First-principles data

We ran an independent-particle absorption spectrum (r²SCAN, shifted to HSE06's gap) on BaSbO2Cl (Cmcm, #63) and found that its photon energy at which absorption reaches 1 per μm is 4.68 eV, its electronic permittivity by independent particles is 3.80, its Abbe number is 29.2, its spread of the onset of absorption between polarisations is 0.71 eV, its birefringence at 350 nm is 0.132 and its refractive index at 350 nm is 2.11.